Calculated properties

Formula & Space group & Case & Method & Density of states within about 0.4 eV of the Fermi level [states/eV per atom] \\
\hline
Si₃CGe₂ & P3m1, no. 156 & Sb(Ge) (site 1 of 2), 1-in-8 replacement & LDA & 0.172 \\